Calculated properties

## bond cleavage in adsorbed H₂O yielding OH* + H* on the Mo/Si termination of tetragonal MoSi₂(110)
RPBE//rev-vdW-DF2 results
intrinsic activation energy of the surface step, from the adsorbed reactant: 1.04 eV
apparent activation energy relative to the gas-phase reactant: 0.74 eV

## Mo(C₆H₆)_ads → Mo_ads + C₆H₆_ads step on the Si-terminated Mo₃Si(110) surface
optB88-vdW//rev-vdW-DF2 results
remark: the same calculation in rev-vdW-DF2 missed its lab check; a much lower path may exist; DFT didn't follow the whole path
intrinsic activation energy of the surface step, from the adsorbed reactant: 2.45 eV